Computed values

1. BeGa2O4 (space group Fd-3m): r2SCAN bulk modulus K 209 GPa
2. alphaII-VO5P: r2SCAN rigidity modulus 43 GPa, Young's modulus E 97 GPa
3. monoclinic GaCsTeS (space group C2/m, No. 12): r2SCAN density 4.02 g/cm3, E_compound − E_competing phases 27 meV/atom, E_coh 3.24 eV per atom
4. NaNbO3 (space group R3c): PBEsol density 4.56 g/cm3, E_compound − E_competing phases -45 meV/atom; vs expt.: NaNbO3 (orthorhombic, Pbcm): density 4.55 g/cm³
5. tetragonal Al6MgSiAs8 (001) (space group P-42m, No. 111): r2SCAN surface energy γ 1.01 J m⁻²
6. Cd2Zn3Se3S2 (space group P21): r2SCAN mean atomic volume 23.7 Å³ per atom
7. trigonal Al5Ga6InO18 (space group P3, No. 143): HSE06 computed band gap 5.33 eV
8. orthorhombic Sn6PdPr2 (150) (space group Cmmm, No. 65): r2SCAN surface energy γ 0.87 J m⁻²
9. rhombohedral Bi2Se3O12 (space group R-3, No. 148): r2SCAN mean atomic volume 18.8 Å³ per atom
10. cubic TiSrO3 (110): r2SCAN (remark: may be polar) surface energy γ 3.70 J m⁻²
11. monticellite (CaMgSiO4) (space group Pnma): r2SCAN r2SCAN electronic dielectric constant 2.75
12. orthorhombic GaWB (170) (space group Cmcm, No. 63): r2SCAN surface energy γ 1.68 J m⁻²
13. triclinic Zr4HfSc7Ca4AsS23 (space group P1, No. 1): r2SCAN r2SCAN electronic dielectric constant 6.56
14. tetragonal Pb2In2LaK (space group I4/mmm, No. 139): r²SCAN+rVV10 mean atomic volume 29.5 Å³ per atom
15. MoSb2Te (space group P-1): r2SCAN rigidity modulus 31 GPa, Young's modulus E 76 GPa
16. orthorhombic Ti3Pr2O9 (space group Pnma, No. 62): r2SCAN density 5.46 g/cm3, E_compound − E_competing phases 41 meV/atom
17. Sr4Y6Si6O25 (space group P-6): r2SCAN electron self-trapping energy 0.85 eV, electron polaron level below the CBM 2.76 eV, depth of the small electron polaron state localised on yttrium 2.76 eV
18. cubic Ni2Y2O7 (space group Fd-3m, No. 227): r2SCAN enthalpy of formation -2.28 eV per atom
19. tetragonal AlFePt2 (112) (space group I4/mmm, No. 139), slab: large: RPBE carbon adsorption energy calculated with the RPBE functional 2.96 eV, oxygen adsorption energy calculated with the RPBE functional -0.07 eV, RPBE adsorption energy difference E_ads(C) − E_ads(O) 3.04 eV
20. orthorhombic Os2ThP2 (space group Pnma, No. 62): r²SCAN+rVV10 magnetization M 0.00 Bohr magnetons per atom
21. cubic Mg4SrTe5 (space group P2_13, No. 198): r²SCAN+rVV10 bulk modulus K 31 GPa
22. monoclinic Bi7LaSe12 (space group P2_1/m, No. 11): r²SCAN+rVV10 density 7.51 g/cm3, E_compound − E_competing phases 22 meV/atom, E_coh 3.38 eV per atom
23. orthorhombic AlIr2Ca2 (space group Immm, No. 71): r2SCAN density 8.00 g/cm3, E_compound − E_competing phases -43 meV/atom, E_coh 5.08 eV per atom, electronic DOS g(EF) 0.33 per eV per atom
24. Mg2Ir2Ga (space group I4/mmm): r2SCAN density 10.78 g/cm3, E_compound − E_competing phases 73 meV/atom, E_coh 4.55 eV per atom, electronic DOS g(EF) 0.16 per eV per atom